{"formula": "wurtzite AlN", "sg": "P63mc", "case": "Hf on Al's site next to S on N's site, charge 0, spin 1, about C3v symmetry, nucleus: Al with 4 N at 1.84 to 1.91 Å, 3.2 Å from the atom with the most spin, mean of 6 alike", "xc": "DD-PBE0 on HSE06 geometries", "remark": "the sign means little, as η is near 1", "quadrupole coupling constant CQ(²⁷Al) [MHz]": -3.49}
{"formula": "corundum (aluminum oxide)", "case": "silicon–nitrogen defect pair (Si_Al–N_O), charge -1, spin 1/2, about C1 symmetry, nucleus: Al with 5 O at 1.87 to 2.01 Å and 1 N at 1.92 Å, 3.25 Å from the atom with the most spin", "xc": "HSE06", "remark": "this charge is never the stable one", "quadrupole coupling constant CQ(²⁷Al) [MHz]": -7.38, "asymmetry parameter η": 0.23, "net unpaired spin inside the atomic Voronoi polyhedron [electrons]": 0.005, "local s-channel spin population (PAW-sphere projection) [electrons]": 0.002, "PAW-sphere p spin population of the atom [electrons]": 0.002, "atomic d spin population ρd (PAW sphere) [electrons]": 0.001}